Computed values

crystal; symmetry; functional; result
CsSSe; #2; r2SCAN+rVV10; "conduction-band density-of-states effective mass 3.0 mₑ; N_C (300 K) 1.3e+20 cm⁻³; energy of the next conduction band above the lowest one 1.11 eV; valence-band hole effective mass 2.0 mₑ; hole density-of-states effective mass 3.1 mₑ; effective DOS N_v (T = 300 K) 1.4e+20 cm⁻³"
BCa2ClN2; #166; r²SCAN; "conduction-band density-of-states effective mass 0.46 mₑ; N_C (300 K) 7.9e+18 cm⁻³; energy of the next conduction band above the lowest one 1.36 eV; valence-band hole effective mass 6.3 mₑ; hole density-of-states effective mass 15 mₑ; effective DOS N_v (T = 300 K) 1.4e+21 cm⁻³"
KTlFe2Br8 (potassium thallium iron bromide); #2; r2SCAN+U+rVV10; "conduction-band density-of-states effective mass 7.3 mₑ; N_C (300 K) 5e+20 cm⁻³; energy offset of the next same-spin conduction band 0.00 eV; valence-band hole effective mass 4.4 mₑ; hole density-of-states effective mass 6.4 mₑ; effective DOS N_v (T = 300 K) 4.1e+20 cm⁻³"
PbMgS2 (lead magnesium sulfide); #166; r²SCAN; "conduction-band density-of-states effective mass 0.94 mₑ; N_C (300 K) 2.3e+19 cm⁻³; energy of the next conduction band above the lowest one 1.75 eV; valence-band hole effective mass 0.37 mₑ; hole density-of-states effective mass 0.39 mₑ; effective DOS N_v (T = 300 K) 6.2e+18 cm⁻³"
Tl4YNp3Se8 (thallium yttrium neptunium selenide); #166; r2SCAN+rVV10; "conduction-band density-of-states effective mass 1.1 mₑ; N_C (300 K) 2.8e+19 cm⁻³; energy offset of the next same-spin conduction band 0.01 eV; spin splitting between the conduction band edges 0.35 eV; valence-band hole effective mass 0.98 mₑ; hole density-of-states effective mass 1.4 mₑ"
Cs3Cd2SnCl9 (cesium cadmium tin chloride); #164; r2SCAN+rVV10; "conduction-band density-of-states effective mass 0.31 mₑ; N_C (300 K) 4.3e+18 cm⁻³; energy of the next conduction band above the lowest one 1.76 eV; valence-band hole effective mass 0.78 mₑ; hole density-of-states effective mass 1.2 mₑ; effective DOS N_v (T = 300 K) 3.5e+19 cm⁻³"
Cd2GeI6; #166; r2SCAN+rVV10; "conduction-band density-of-states effective mass 1.2 mₑ; N_C (300 K) 3.4e+19 cm⁻³; energy of the next conduction band above the lowest one 0.05 eV; valence-band hole effective mass 1.4 mₑ; hole density-of-states effective mass 4.9 mₑ; effective DOS N_v (T = 300 K) 2.7e+20 cm⁻³"
C14H11Br2Cu2N5; #2; r2SCAN+rVV10; "conduction-band density-of-states effective mass 5.3 mₑ; N_C (300 K) 3.1e+20 cm⁻³; energy of the next conduction band above the lowest one 0.06 eV; valence-band hole effective mass 42 mₑ; hole density-of-states effective mass 16 mₑ; effective DOS N_v (T = 300 K) 1.7e+21 cm⁻³"
PrErS3; P21/m; r²SCAN; "conduction-band density-of-states effective mass 0.45 mₑ; N_C (300 K) 7.5e+18 cm⁻³; energy of the next conduction band above the lowest one 0.21 eV; valence-band hole effective mass 0.81 mₑ; hole density-of-states effective mass 0.84 mₑ; effective DOS N_v (T = 300 K) 1.9e+19 cm⁻³"
Cu(AsF6)F; Imma; r²SCAN; "conduction-band density-of-states effective mass 9.3 mₑ; N_C (300 K) 7.1e+20 cm⁻³; energy offset of the next same-spin conduction band 2.71 eV; hole density-of-states effective mass 24 mₑ; effective DOS N_v (T = 300 K) 2.9e+21 cm⁻³; energy separation to the next valence band of the same spin 0.60 eV"
Cs4Rb3AgCl8; C2/m; r2SCAN+rVV10; "conduction-band density-of-states effective mass 0.46 mₑ; N_C (300 K) 7.8e+18 cm⁻³; energy of the next conduction band above the lowest one 1.01 eV; valence-band hole effective mass 8.0 mₑ; hole density-of-states effective mass 9.5 mₑ; effective DOS N_v (T = 300 K) 7.3e+20 cm⁻³"
Ca2SF2; P-3m1; r²SCAN; "conduction-band density-of-states effective mass 0.73 mₑ; N_C (300 K) 1.6e+19 cm⁻³; energy of the next conduction band above the lowest one 1.52 eV; valence-band hole effective mass 1.9 mₑ; hole density-of-states effective mass 5.5 mₑ; effective DOS N_v (T = 300 K) 3.2e+20 cm⁻³"